compound; case; method; remark; net Bader charge of the lower Cu normalized to interface area [e/nm²]; net sheet charge density of the upper Ir (Bader partitioning) [e/nm²]
(111) interface with fcc Cu below and fcc Ir above; listed from the bottom up, coherent, strained by up to 3.8%, close-packed rows parallel; DFT (r2SCAN); an idealized interface; 2.2; -2.2